DFT results

Within DFT-HSE06, a (110)-oriented Co5Sb5V4 surface (space group I-4, no. 82) (top layer half a layer of Sb, then Co, from the bulk band edges) is found to have a VBM depth below vacuum of 4.99 eV.
The (101) surface of Ca2MnO4 (space group I4/mmm) (ending in MnO over O, from the bulk band edges) was studied in r2SCAN+U, where its VBM depth below vacuum equals 5.47 eV.
a (100)-oriented AgF2O6S2 surface (space group P21/c, no. 14) (top layer O, then SO, from the bulk band edges) was studied in DFT-r2SCAN, where its VBM depth below vacuum equals 8.56 eV.
a (101)-oriented Ca3Mn2O6 surface (space group I4/mmm, no. 139) (top layer MnO, then O, from the bulk band edges) was studied in r2SCAN+U, where its VBM depth below vacuum equals 4.23 eV.
Within DFT-r2SCAN, the (001) surface of Ga2Si2O7 (space group P21/c) (ending in half a plane of O over GaO, from the bulk band edges) is found to have a VBM depth below vacuum of 9.24 eV.
Within DFT-HSE06, a (100)-oriented IrO5Sr2 surface (space group Pnma, no. 62) (top layer SrO2 (out of SrIrO2), then O, Ir (out of SrIrO2) and O, from the bulk band edges) is found to have a VBM depth below vacuum of 6.17 eV.
a (100)-oriented K2MoO3S surface (space group C2/m, no. 12) (top layer K, then O, from the bulk band edges) was studied in DFT-r2SCAN, where its VBM depth below vacuum equals 4.17 eV.
The (010) facet of iridarsenite (As2Ir) (space group P21/c, no. 14) (top layer As, then Ir, from the bulk band edges) was studied in DFT-HSE06, where its VBM depth below vacuum equals 5.79 eV.
a (112)-oriented O4ScV surface (space group Cmcm, no. 63) (top layer O, then O, O and VO, from the bulk band edges) was studied in DFT-HSE06, where its VBM depth below vacuum equals 8.92 eV.
a (001)-oriented double perovskite IrLa2O6Zn surface (top layer 2 O, then ZnIr, from the bulk band edges) was studied in DFT-r2SCAN, where its VBM depth below vacuum equals 4.78 eV.
Within DFT-HSE06, a (101)-oriented O2SrZn surface (space group Pnma, no. 62) (top layer Zn, then Sr and O, from the bulk band edges) is found to have a VBM depth below vacuum of 5.09 eV.
Within r2SCAN+U, a (01-1)-oriented MgO10V4 surface (space group P-1, no. 2) (top layer VO, then O, from the bulk band edges) is found to have a VBM depth below vacuum of 6.68 eV.
a (001)-oriented CdMgTe2 surface (space group Amm2, no. 38) (top layer half a layer of Mg, then Te, from the bulk band edges) was studied in r2SCAN+rVV10, where its VBM depth below vacuum equals 6.17 eV.
a (11-1)-oriented AlCu2GaS2Se2 surface (space group C2, no. 5) (top layer S, then Ga, from the bulk band edges) was studied in DFT-HSE06, where its VBM depth below vacuum equals 6.04 eV.
Within DFT-HSE06, the (10-1) surface of SrO2 (space group C2/c) (ending in O over Sr, from the bulk band edges) is found to have a VBM depth below vacuum of 5.66 eV.
Within DFT-r2SCAN, a (11-20)-oriented H12K2N6Sn surface (space group R-3, no. 148) (top layer H, then H, H, N, H, H, 2 N and H, from the bulk band edges) is found to have a VBM depth below vacuum of 4.78 eV.
a (110)-oriented cubic O3Tm2 surface (top layer Tm, then 3 O, from the bulk band edges) was studied in DFT-r2SCAN (remark: 4f levels left out), where its VBM depth below vacuum equals 5.28 eV.
Within DFT-HSE06, the (100) facet of witherite (BaCO3) (space group Pnma, no. 62) (top layer CO3, then 2 Ba, from the bulk band edges) is found to have a VBM depth below vacuum of 6.84 eV.
a (001)-oriented Ca2NbO6Rh surface (space group P21/c, no. 14) (top layer Ca2O2, then 2 O, from the bulk band edges) was studied in DFT-HSE06, where its VBM depth below vacuum equals 4.26 eV.
Within DFT-HSE06, a (001)-oriented InSe3Si surface (space group C2/m, no. 12) (top layer Se, then Si, from the bulk band edges) is found to have a VBM depth below vacuum of 5.57 eV.
a (010)-oriented Ba3F8 surface (space group Cm, no. 8) (top layer half a layer of BaF2, then F, from the bulk band edges) was studied in DFT-r2SCAN, where its VBM depth below vacuum equals 7.20 eV.
a (101)-oriented As4SiSnZn2 surface (space group I-4, no. 82) (top layer As, then Zn, from the bulk band edges) was studied in DFT-HSE06, where its VBM depth below vacuum equals 5.04 eV.
a (103)-oriented AgCuGeHgS4 surface (space group I-4, no. 82) (top layer Ag, then S, from the bulk band edges) was studied in DFT-r2SCAN, where its VBM depth below vacuum equals 5.49 eV.
Within DFT-HSE06, a (110)-oriented HfO5Y2 surface (space group Cmcm, no. 63) (top layer 2 O, then O, from the bulk band edges) is found to have a VBM depth below vacuum of 6.85 eV.